## dried non-crystalline SiO2 featuring exposed, strained Si sites and free OH groups at an areal density of 1.4 nm⁻², tricarbonyl(trimethylenemethane)ruthenium adsorbed, 1.45 nm² cell, gas at 10 Pa
transition-state theory on optB88-vdW//r²SCAN+rVV10 results
remark: not checked against measurements; one patch of a glass that a learned potential made; the slab has a lower form
log10(equilibrium coverage) of the molecularly adsorbed species at 250 °C, as a fraction of sites and with reactions neglected: -6.0